First-principles data

When a (103) slab of tetragonal NaAu₄Cd₂ intermetallic [I4/mmm, tetragonal] is calculated with r2SCAN meta-GGA, the work function φ is 4.06 eV.

We ran r2SCAN meta-GGA on a (013) slab of orthorhombic CoNi₂ intermetallic [Immm, orthorhombic] and found that its work function φ is 4.94 eV.

We ran r2SCAN meta-GGA on the (11-1) surface of La4B2N5 [C2/m] and found that its work function φ is 2.28 eV.

When the (001) surface of TbNiGe2 [Cmcm] (no spin) is calculated with r2SCAN meta-GGA, the work function φ is 4.12 eV.